K3CeF8 [Pm-3m] was studied in DFT-r2SCAN, where its formation energy from the elements equals -3.19 eV per atom. Y2TiPd9 [P4/mmm] was studied in DFT-r2SCAN, where its unscreened Drude plasma energy equals 3.79 eV, its lowest-energy plasmon equals 9.48 eV, its opaque-surface solar absorptance α_sol equals 46 %, its visible light transmittance of a 10 nm film equals 20 %, its bandwidth of hyperbolic dispersion equals 0.00 eV and its average interband contribution to Im(ε) in the 800–2500 nm range equals 14. MgRh2PdB [P4/mmm] was studied in DFT-r2SCAN, where its unscreened Drude plasma energy equals 3.71 eV, its lowest-energy plasmon equals 15.58 eV, its Q_LSP (−ε′/ε″) at 633 nm equals 0.07, its opaque-surface solar absorptance α_sol equals 42 %, its visible light transmittance of a 10 nm film equals 19 % and its bandwidth of hyperbolic dispersion equals 0.00 eV. Within DFT-r2SCAN, cesium hexafluoroaurate [R-3] is found to have a number of 5p electrons per cesium atom in filled states of 6.0, a cesium 5p band centre (filled states only, valence band top at zero) of -3.82 eV, a number of 5d electrons per gold atom in filled states of 7.9, a gold 5d band centre (filled states only, valence band top at zero) of -4.89 eV, a number of 2p electrons per fluorine atom in filled states of 5.5 and a fluorine 2p band centre (filled states only, valence band top at zero) of -1.90 eV. C11H11NO4S [P-1] was studied in r²SCAN+rVV10, where its electron effective mass m* equals 6.50 m_e. Within r²SCAN+U, Sr3PaV2O9 [P1] is found to have a cell volume per atom of 13.2 Å3/atom. Within r²SCAN shifted to the HSE06 gap, Cu6TaNbSe8 [F-43m] is found to have a refractive index in the long-wavelength limit of 2.67, an electronic contribution to the dielectric constant of 7.15, an index of refraction n for 589 nm light of 2.96, a direct absorption onset at α = 1 μm⁻¹ of 2.75 eV, a theoretical absorption onset relative to the band gap of 0.45 eV and a direct absorption onset at α = 10 μm⁻¹ of 2.98 eV. CaPt7Bi2P2 [I4/mmm] was studied in DFT-r2SCAN, where its number of 5d electrons per platinum atom in filled states equals 9.0, its Pt 5d-band center vs. EF (occupied states) equals -3.43 eV, its number of 6s electrons per bismuth atom in filled states equals 1.9, its Bi 6s-band center vs. EF (occupied states) equals -10.95 eV, its number of 6p electrons per bismuth atom in filled states equals 3.0 and its Bi 6p-band center vs. EF (occupied states) equals -3.36 eV.